First-principles data

r²SCAN predicts that tetragonal YRuRh$_2$B [P4/mmm, tetragonal] has a 2p orbital population per B atom (occupied states) of 2.4 and a B 2p-band center vs. E$_F$ (occupied states) of -4.19 eV.
r2SCAN+rVV10 gives tetragonal CsK$_2$VSe$_4$ [I$\bar{4}$2m, tetragonal] a formation energy of -1.2 eV atom⁻¹.
r2SCAN+U gives orthorhombic SrYCr$_2$O$_8$ [F222, orthorhombic] a spin splitting between the valence band edges of 2.14 eV and a CBM offset between the two spin channels of 0.17 eV.
r2SCAN+rVV10 gives monoclinic Rb$_2$Tl$_2$Te$_2$S [C2/m, monoclinic] a formation energy of -0.7 eV atom⁻¹.